* hR6-calcium disilicide: r2SCAN net magnetization 0.0 Bohr magnetons per atom